DFT results

Q: What does DFT-r2SCAN give for an O atom (bonded to 4 In; 3.17 Å from the defect) (the lower in coupling of 2 such) at an O vacancy (charge +2; the missing O was bonded to 3 In; nearest metals In at 2.2 Å, In at 2.4 Å, In at 2.6 Å, In at 3.2 Å and In at 3.6 Å) in amorphous form of In₂O₃ (remark: such values missed their lab check; a learned potential made the glass)?
A: The quadrupole coupling C_Q of ¹⁷O is -3.24 MHz and the field-gradient asymmetry η is 0.73.

Q: What does r²SCAN+rVV10 give for the reaction [C6H5N]H* + MoOF4 → [C6H5N]MoOF3* + HF at a full inhibitor layer of aniline (bound by aniline → C6H6N* + ½ H2; 2.6 per nm²) on bare Mo(110) slab (1.54 nm² cell) (remark: not checked against measurements)?
A: The transition-state energy (relative to the separated reactants) is 0.05 eV, the reaction energy (from the separated reactants to the adsorbed products) is -1.01 eV and the reaction energy (from the separated reactants to the separated products) is -0.31 eV.